Calculated properties

one S atom on suspended monolayer hexagonal BN with a single B vacancy, its 3 rim atoms substituted with O; HSE06-D3(BJ) on r²SCAN+rVV10 geometries (remark: r2SCAN+rVV10 missed the one such barrier measured; bonds of the sheet break open; partly strain, at r2SCAN+rVV10's lattice constant); transition-state energy ETS for penetration (isolated-atom reference) 1.73 eV; energy at the highest point of the path through the sheet, relative to an adatom on the pristine sheet 2.50 eV
one N atom on free-standing graphene with a 21.8° tilt boundary of pentagons and heptagons; rev-vdW-DF2 on r²SCAN+rVV10 geometries (remark: r2SCAN+rVV10 missed the one such barrier measured; bonds of the sheet break open; partly strain, at r2SCAN+rVV10's lattice constant); transition-state energy ETS for penetration (isolated-atom reference) -1.53 eV; transition-state energy for passing through the sheet, relative to ½ N2 3.58 eV; energy at the highest point of the path through the sheet, relative to an adatom on the pristine sheet -0.75 eV
one Hf atom on free-standing graphene with a six-atom hole (one ring) whose 6 rim atoms each carry one F; RPBE on r²SCAN+rVV10 geometries (remark: the same calculation in r2SCAN+rVV10 missed its lab check); relative energy of the permeation transition state (reference: isolated atom) -0.99 eV; energy change from an adatom on the pristine sheet to the transition state for crossing the sheet -0.10 eV
one Nb atom on free-standing monolayer 1H-MoS2 with Nb in place of one Mo; RPBE on r²SCAN+rVV10 geometries (remark: the same calculation in r2SCAN+rVV10 missed its lab check); relative energy of the permeation transition state (reference: isolated atom) -0.68 eV; energy change from an adatom on the pristine sheet to the transition state for crossing the sheet 1.48 eV
one H atom on free-standing monolayer h-BN with a single B vacancy; RPBE-D3(0) on r²SCAN+rVV10 geometries (remark: r2SCAN+rVV10 missed the one such barrier measured; the top is no saddle, but the path's highest minimum; partly strain, at r2SCAN+rVV10's lattice constant); transition-state energy ETS for penetration (isolated-atom reference) -4.90 eV; transition-state energy for passing through the sheet, relative to ½ H2 -2.62 eV; energy at the highest point of the path through the sheet, relative to an adatom on the pristine sheet -4.85 eV
one Se atom on free-standing monolayer 1H-WSe2 with two Se vacancies, one in each face and as close as they can be; RPBE-D3(0) on r²SCAN+rVV10 geometries (remark: r2SCAN+rVV10 missed the one such barrier measured; bonds of the sheet break open; changing places with one of the sheet's atoms may be far easier; partly strain, at r2SCAN+rVV10's lattice constant); transition-state energy ETS for penetration (isolated-atom reference) -1.83 eV; energy at the highest point of the path through the sheet, relative to an adatom on the pristine sheet -0.49 eV
single Cl atom on free-standing h-BN (monolayer), four-atom vacancy of one N and its three neighbours, 6 rim atoms → O; rev-vdW-DF2 on r²SCAN+rVV10 geometries (remark: r2SCAN+rVV10 missed the one such barrier measured; partly strain, at r2SCAN+rVV10's lattice constant); transition-state energy ETS for penetration (isolated-atom reference) 0.82 eV; transition-state energy for passing through the sheet, relative to ½ Cl2 2.23 eV; energy at the highest point of the path through the sheet, relative to an adatom on the pristine sheet 1.56 eV
one Re adatom on free-standing 1L 1H-MoS2 with one substitutional Nb (Nb_Mo); HSE06+rVV10 on r²SCAN+rVV10 geometries (remark: the same calculation in r2SCAN+rVV10 missed its lab check); relative energy of the permeation transition state (reference: isolated atom) -1.02 eV; energy change from an adatom on the pristine sheet to the transition state for crossing the sheet 0.30 eV
1H-WSe2 monolayer, free-standing, with two side-by-side Se vacancies in the upper Se plane and one Nb atom; r²SCAN+rVV10 (remark: this method missed its lab check; the top is a crossing of two electronic states); relative energy of the permeation transition state (reference: isolated atom) -2.06 eV; saddle-point energy for Nb permeation through the sheet, relative to bulk Nb 4.70 eV; energy change from an adatom on the pristine sheet to the transition state for crossing the sheet -0.36 eV
one Si guest atom on a free-standing graphene sheet with a one-ring, six-atom pore whose 6 pore-edge carbons each hold one F; RPBE-D3(0) on r²SCAN+rVV10 geometries (remark: r2SCAN+rVV10 missed the one such barrier measured; partly strain, at r2SCAN+rVV10's lattice constant); transition-state energy ETS for penetration (isolated-atom reference) -0.72 eV; energy at the highest point of the path through the sheet, relative to an adatom on the pristine sheet -0.29 eV
one Se atom on free-standing graphene with a divacancy whose 4 rim atoms each carry one H; RPBE-D3(0) on r²SCAN+rVV10 geometries (remark: r2SCAN+rVV10 missed the one such barrier measured; partly strain, at r2SCAN+rVV10's lattice constant); transition-state energy ETS for penetration (isolated-atom reference) 1.03 eV
Sc adatom on free-standing 1L 1H-MoTe2 with one top-face Te atom exchanged for O; RPBE on r²SCAN+rVV10 geometries (remark: the same calculation in r2SCAN+rVV10 missed its lab check; the highest hop lies on one face, not in the crossing); relative energy of the permeation transition state (reference: isolated atom) -0.91 eV; energy change from an adatom on the pristine sheet to the transition state for crossing the sheet 0.28 eV
one Pt atom on free-standing single-layer 1H-MoS2 with 2 S vacancies at nearest separation across the two faces, at +4% (tensile) biaxial strain; RPBE on r²SCAN+rVV10 geometries (remark: the same calculation in r2SCAN+rVV10 missed its lab check; may not be converged); relative energy of the permeation transition state (reference: isolated atom) -4.06 eV; energy change from an adatom on the pristine sheet to the transition state for crossing the sheet -1.64 eV